chromium ditelluride, atomically thin sheet | DFT-PBEsol (remark: not the ground state) | electronic DOS in a window of about ±0.2 eV centered on the Fermi energy: 0.632 states/eV per atom | spin polarization P close to the Fermi level: 70.86 % | highest spin magnetic moment among all atomic sites: 2.599 μ_B
InGa4ScN6 (Cm) | DFT-PBEsol | harmonic average of the effective mass of holes over crystal directions: 0.518 m0